First-principles data

Formula, System, Method, Shortest F-Ru distance [Å], Bader charge of the F solute [e], "Expansion normal to the boundary, relative to the clean one [Å]"
F at the symmetric (10-11)[1-210] tilt GB in Ru (hcp), "occupying Ru lattice sites, 2.53 solutes per nm²", DFT-r2SCAN, 2.15, -0.71, -0.01